DFT results

formula, symmetry, theory, formation energy [eV/atom]
monoclinic C16H14CdN2O6, "C2/c, monoclinic", r2SCAN+rVV10, -0.4